DFT results

am-InGaZnO₄, Zn atom (bonded to 5 O; 3.72 Å from the defect) at an O vacancy holding one H (charge -1; as H on metal; the missing O was bonded to 3 In and 1 Ga; nearest metals Ga at 1.5 Å, Zn at 1.9 Å, Ga at 2.2 Å, Zn at 3.2 Å and Ga at 3.3 Å) by HSE06 on r2SCAN geometries (remark: such values missed their lab check; a learned potential made the glass; metals trap two of the electrons, and in HSE06 such forms are almost never as stable as charge +1) => ⁶⁷Zn quadrupole coupling constant (C_Q) 4.2 MHz